DFT results

Calculations on a free-standing (010) film of 4 cation layers cut from polar orthorhombic (Pca21) Hf0.5Zr0.5O2 (polar axis c, Hf and Zr in alternate planes, with 2 × (O replaced by 2 F) on each face per 27 Å² cell) with r²SCAN+rVV10 (remark: not checked against measurements; it may have no barrier to the lower form; only metastable) yield a surface stress along the 5.06 Å cell edge (tensile positive) of 0.39 N/m, a surface stress f⊥ (perpendicular to the 5.06 Å cell edge, positive for tension) of 1.51 N/m and a surface shear stress magnitude along the 5.06 Å cell vector of 0.18 N/m.